First-principles data

crystal, space group, theory, remark, top zone-centre optical mode [cm⁻¹]
KCuTe, "P6₃/mmc, no. 194", DFT-PBEsol, without LO-TO splitting, 186
HgZn₃S₂Se₂, "Pm, no. 6", MACE-MPA-0 (machine-learned potential), without LO-TO splitting, 291